Computed values

| Crystal | System | Method | Remark | Result |
|---|---|---|---|---|
| β-Si3N4(0001) with NH2 and NH coverages of 6.0 and 6.0 nm⁻² | etch step (*N)2(*NH)Si(OH) + HF(g) + H2O(g) → (*N)2SiF(OH)···*NH2 + H2O(g) (HF adding across the Si-N back bond (to *NH), with H2O as the proton's relay), 1.50 nm² supercell | r2SCAN+rVV10 | not checked against measurements | E_coads (both molecules before reaction, negative when bound) -1.33 eV; ΔE_rxn with reactants and products at infinite separation 0.60 eV; E(separated products) − E(separated reactants) at the best site found 0.33 eV; final-state energy relative to the separated reactants (products still adsorbed) -0.14 eV |
| Si(100)-(2×1), with one H on each dimer atom | etch step (*Si)2(*SiH)SnF + HF(g) + H2O(g) → (*Si)(*SiH)SnF2 + *SiH + H2O(g) (HF breaking the Sn-Si back bond, with H2O as the proton's relay; Sn in place of the reacting Si atom), 1.18 nm² cell | r2SCAN+rVV10 | not checked against measurements | E_coads of both molecules before reaction (negative if bound) -1.14 eV; ΔE (separated reactants → separated products) -0.13 eV; E(adsorbed products) − E(separated reactants) -0.67 eV; desorption energy of the gaseous reaction product 0.54 eV |
| hydroxylated α-cristobalite SiO2(101) with 4.9 single silanols per nm² | reaction O-H* + SiMe3Cl + NH3 → O-SiMe3* + NH3·HCl (first ligand exchange), surface cell area 1.63 nm² | HSE06-D3(BJ)//r2SCAN+rVV10 | not checked against measurements | pre-reaction co-adsorption energy of both molecules, negative for binding -1.29 eV; reaction energy excluding product desorption (separated reactants to adsorbed products) -1.81 eV |
| (100) germanium with a 2×1 dimer reconstruction and every dimer atom singly H-terminated | etch step (*Ge)2(*GeH)GeH + HF(g) + H2O(g) → (*Ge)2(*GeH)GeF + H2(g) + H2O(g) (HF replacing H, with H2O as the proton's relay), 1.28 nm² supercell | HSE06-D3(BJ)//r2SCAN+rVV10 | not checked against measurements | E_coads (both molecules before reaction, negative when bound) -0.73 eV; ΔE_rxn with reactants and products at infinite separation -0.21 eV; final-state energy relative to the separated reactants (products still adsorbed) -0.69 eV; energy required to desorb both gaseous products 0.48 eV |
| a-Al2O3 with 7.2 OH/nm² | etch step *Al + *OH + HCl(g) + H2O(g) → *Al-Cl + H2O(g) + H2O(g) (HCl turning OH into H2O, with H2O as the proton's relay), surface unit cell of 1.11 nm² | HSE06-D3(BJ)//r2SCAN+rVV10 | not checked against measurements; one patch of a glass that a learned potential made; the surface is metastable, as it has a lower form | E_coads of both molecules before reaction (negative if bound) -1.41 eV |
| (100)-(2×1) Si0.5Ge0.5 with one H on each dimer atom | etch step (*Ge)2(*SiH)GeH + HF(g) + H2O(g) → (*Ge)2(*SiH)GeF + H2(g) + H2O(g) (HF replacing H, with H2O as the proton's relay), surface unit cell of 1.22 nm² | rev-vdW-DF2//r2SCAN+rVV10 | not checked against measurements; one random arrangement of the alloy | E_coads of both molecules before reaction (negative if bound) -0.67 eV; ΔE (separated reactants → separated products) -0.40 eV; E(adsorbed products) − E(separated reactants) -0.85 eV; E_des of both gaseous products 0.45 eV |
| fluorinated monoclinic HfO2(001), with 7.6 bridging F per nm² | etch step *HfF2 + *O + HF(g) + H2O(g) → *HfF2-F + *O-H + H2O(g) (HF splitting its H-F bond over HfF2 and O, with H2O as the proton's relay), surface unit cell of 1.06 nm² | HSE06-D3(BJ)//r2SCAN+rVV10 | not checked against measurements; the surface is metastable, as it has a lower form | E_coads of both molecules before reaction (negative if bound) -1.96 eV; ΔE (separated reactants → separated products) -1.54 eV; E(adsorbed products) − E(separated reactants) -2.17 eV; desorption energy of the gaseous reaction product 0.64 eV |
| AlN(10-10), with one NH2 on each top Al and one H on each top N | etch step *Al + *NH2 + HF(g) + H2O(g) → *Al-F + H2O(g) + NH3(g) (HF turning NH2 into NH3, with H2O as the proton's relay), 0.93 nm² cell | rev-vdW-DF2//r2SCAN+rVV10 | not checked against measurements | E_coads (both molecules before reaction, negative when bound) -1.41 eV; ΔE_rxn with reactants and products at infinite separation -1.37 eV; final-state energy relative to the separated reactants (products still adsorbed) -1.42 eV; energy required to desorb both gaseous products 0.05 eV |